Calculated properties

At the vdW-DF2 level, LuScMn2Ru2Si2Ge2 (C222, orthorhombic) ((1+1) SL) shows a N(E) within ~0.4 eV of EF of 0.482 states/eV per atom, a near-EF spin polarization of 1.10 % and a maximum local spin moment of 2.644 μB. At the r2SCAN level, MgCdTe2 (magnesium cadmium telluride) (Pmmn, orthorhombic) ((2+2) SL) shows a N(E) within ~0.4 eV of EF of 0.265 states/eV per atom. At the MVS level, Ca4LaLuGe2N2 (P4/mmm, tetragonal) ((1+1) SL) shows a N(E) within ~0.4 eV of EF of 0.038 states/eV per atom. According to HSE06, δ′-NbN (P63/mmc, hexagonal) has a N(E) within ~0.4 eV of EF of 0.146 states/eV per atom. According to rSCAN, TiP-type MoC has a N(E) within ~0.4 eV of EF of 0.376 states/eV per atom. At the LDA level, HfTiCo2B6 (hafnium titanium cobalt boride) (Amm2, orthorhombic) ((1+1) SL) shows a N(E) within ~0.4 eV of EF of 0.278 states/eV per atom. At the PBEsol level, the W-Pt-Cu compound WPtCu (P4/nmm, tetragonal) shows a N(E) within ~0.4 eV of EF of 0.425 states/eV per atom. According to PBEsol, In2Al2PNSb2 (Pmm2, orthorhombic) ((1+1) SL) has a N(E) within ~0.4 eV of EF of 0.208 states/eV per atom. At the LDA level, Ag2ZnCdInGa (Pm, monoclinic) ((2+2) SL) (remark: doubtful: the cells may differ in a second way, such as a distortion that only some of them made, so their differences needn't come from the stated change) shows a N(E) within ~0.4 eV of EF of 0.259 states/eV per atom. At the r2SCAN level, HfZrCN (P-3m1, trigonal) ((4+4) SL) shows a N(E) within ~0.4 eV of EF of 0.215 states/eV per atom. According to WC, Mo2SiGe3 (Amm2) has a N(E) within ~0.4 eV of EF of 0.219 states/eV per atom. At the optB86b-vdW level, orthorhombic NiGe (Pnma, orthorhombic) shows a N(E) within ~0.4 eV of EF of 0.332 states/eV per atom. According to LDA, ScInTe2 (scandium indium telluride) (P-6m2, hexagonal) ((2+2) SL) has a N(E) within ~0.4 eV of EF of 0.322 states/eV per atom. At the r2SCAN level, the Mn-Cr compound MnCr (Pm-3m, cubic) ((1+1) SL) (remark: doubtful) shows a N(E) within ~0.4 eV of EF of 0.750 states/eV per atom, a near-EF spin polarization of -5.94 % and a maximum local spin moment of 3.791 μB. At the PBEsol level, the Ba-Au-In compound Ba2Au2In (Immm, orthorhombic) shows a N(E) within ~0.4 eV of EF of 0.621 states/eV per atom. At the LDA level, the Ba-Pt-Ga-Sn compound BaPtGaSn2 (I4mm, tetragonal) shows a N(E) within ~0.4 eV of EF of 0.382 states/eV per atom. According to LDA, NbMoN2 (niobium molybdenum nitride) (P63/mmc, hexagonal) has a N(E) within ~0.4 eV of EF of 0.296 states/eV per atom. According to PBEsol+SOC, LaYScGaC (Pmmm, orthorhombic) ((1+1) SL) has a N(E) within ~0.4 eV of EF of 0.599 states/eV per atom. At the PBEsol level, TaNb2WGa2 (P4mm) (2 + 2 superlattice) shows a N(E) within ~0.4 eV of EF of 0.683 states/eV per atom. At the HSE06 level, Au3InSb2 (gold indium antimonide) (I4/mmm, tetragonal) shows a N(E) within ~0.4 eV of EF of 0.343 states/eV per atom. According to vdW-DF2, VMoB3 (Amm2) (1 + 1 superlattice) has a N(E) within ~0.4 eV of EF of 0.407 states/eV per atom. At the LDA level, the Pd-Au compound PdAu (P-3m1, trigonal) ((3+3) SL) shows a N(E) within ~0.4 eV of EF of 0.827 states/eV per atom. At the rVV10 level, ZrSnS2TeSe (Pc, monoclinic) ((2+2) SL) shows a N(E) within ~0.4 eV of EF of 0.248 states/eV per atom. According to HISS, MgZr2In (P4/mmm) has a N(E) within ~0.4 eV of EF of 0.648 states/eV per atom. At the MS-PBEl level, the Nb-Pd compound NbPd2 (Immm, orthorhombic) shows a N(E) within ~0.4 eV of EF of 0.619 states/eV per atom. At the PBEsol level, the Ti-Mo-Co compound Ti4MoCo3 (P4/mmm, tetragonal) shows a N(E) within ~0.4 eV of EF of 1.005 states/eV per atom. At the LDA level, the Au-Cu compound AuCu2 (Cmcm, orthorhombic) shows a N(E) within ~0.4 eV of EF of 0.288 states/eV per atom. At the PBEsol level, ZrNiAuAl (P-3m1) shows a N(E) within ~0.4 eV of EF of 0.491 states/eV per atom. According to optB88-vdW, BaGa3Ge (barium gallium germanide) (I4mm, tetragonal) has a N(E) within ~0.4 eV of EF of 0.311 states/eV per atom. At the AM05+U level, Sc4ZrTiO2 (scandium zirconium titanium oxide) (P-3m1, trigonal) ((2+2) SL) shows a N(E) within ~0.4 eV of EF of 0.890 states/eV per atom. According to PBEsol, ErIrSi3 (erbium iridium silicide) (I4mm, tetragonal) has a N(E) within ~0.4 eV of EF of 1.316 states/eV per atom, a near-EF spin polarization of -79.30 % and a maximum local spin moment of 2.471 μB. At the HSE06 level, Ti2Tc2NiPdAl2 (P-4m2, tetragonal) ((2+2) SL) (remark: doubtful: the average over energy may be far from the value at the Fermi level itself, and can even change the other way) shows a N(E) within ~0.4 eV of EF of 0.103 states/eV per atom.